{"compound": "titanium(IV) oxide", "space_group": "P42/mnm", "system": "mode I cleavage on (111), rutile-type structure, a corrugated cut whose sides interlock by 0.24 Å, with O outermost on both sides", "method": "r²SCAN+rVV10 on r²SCAN geometries", "remark": "not checked against measurements; this cut was chosen for its relaxed work, and a flat one may break fewer bonds", "peak traction (in rigid separation, estimated at r2SCAN's peak opening) [GPa]": 41.9}